Simulation summary

PBE+D3(BJ) predicts that an atomically thin sheet of tungsten(IV) sulfide has an E_vac − E_VBM of 5.65 eV.
LDA predicts that an atomically thin sheet of MoSeTe (double layer, interlayer rotation 180°, Te at the Mo top site) (remark: doubtful) has an E_vac − E_VBM of 5.69 eV.